We ran optB88-vdW//rev-vdW-DF2 on CH3CCHC_ads → CH2CCHC_ads + H_ads on aluminum-terminated Ni2Al3(10-11) (remark: the same calculation in rev-vdW-DF2 missed its lab check) and found that its forward activation barrier from the adsorbed reactant is 1.06 eV.
We ran optB88-vdW//rev-vdW-DF2 on the reaction Co(acac)2* → Co(CH3C(O)CHC(CH2)O)(acac)* + H* on Si-terminated CoSi2(111) precovered with 2.7 N(CH3)2 per nm² (1.49 nm² cell, acac: acetylacetonate) (remark: the same calculation in rev-vdW-DF2 missed its lab check on clean surfaces' barriers) and found that its forward activation barrier from the adsorbed reactant is 0.91 eV, its transition-state level on the energy profile, with the gas-phase reactant as zero is -0.98 eV and its transition-state destabilisation relative to the clean surface, both energies referenced to the gas (positive = less stable) is 0.60 eV.
We ran optB88-vdW//rev-vdW-DF2 on CH2N_ads → CH2_ads + N_ads on aluminum-terminated NiAl(100) (remark: the same calculation in rev-vdW-DF2 missed its lab check) and found that its forward activation barrier from the adsorbed reactant is 1.29 eV.
When H2O2* → 2 OH* on N(CH3)2-precovered Mo(110) (4.5 N(CH3)2/nm²) (1.12 nm² cell) is calculated with r²SCAN+rVV10//rev-vdW-DF2 (remark: the same calculation in rev-vdW-DF2 missed its lab check on clean surfaces' barriers; the layer rearranges into a higher form than its reference, and a lower one may exist; only an estimate, as no saddle converged), the forward activation barrier from the adsorbed reactant is 0.03 eV and the reverse barrier referenced to the products adsorbed separately is 5.69 eV.